We ran DFT-PBE on ordered GaP0.5As0.5 (space group No. 166) and found that its average DOS within approximately ±0.2 eV of the Fermi level is 0.459 states/eV per atom and its mean magnitude of the group velocity on the Fermi surface is 8.191 10⁵ m/s. When FeSeS (space group No. 18) (superlattice with a 2 + 2 repeat) is calculated with DFT-PBEsol, the calculated bandgap is 0.4 eV.